First-principles data

Crystal; Case; Method; Remark; Smallest distance between an magnesium atom and any copper atom [Å]; Bader partial charge on the Mg solute [e]; Grain boundary expansion relative to the clean boundary, measured along the boundary normal [Å]
Mg in fcc Cu (at the Σ7 (321)[-111] STGB); sitting substitutionally on Cu positions, solute excess counted as 4.18 solute atoms per nm²; DFT-r2SCAN; the solute changed the boundary's structure; 2.62; 1.60; 0.17